DFT results

rev-vdW-DF2 predicts that the reaction Rh(cod)(Cp)* + O* → Rh(cyclo[CCH2CH2CHCHCH2CH2CH])(Cp)* + OH* on Rh(211) precovered with 7.9 O per nm² (1.78 nm² cell, cod: 1,5-cyclooctadiene) (remark: the barrier may be too high, as the path starts above the reactants' lowest state; the surface itself rearranges; the layer rearranges into a higher form than its reference, and a lower one may exist) has a C-H separation at the saddle point for the dissociating bond of 1.39 Å, a transition-state H–O distance for the bond being formed of 1.39 Å, a magnitude of the imaginary frequency at the transition state in the rigid-slab approximation of 1481 cm⁻¹, a Bader charge on the adsorbate in the transition state (net) of 0.00 e and a zero-point vibrational energy correction to the forward reaction barrier of -0.12 eV.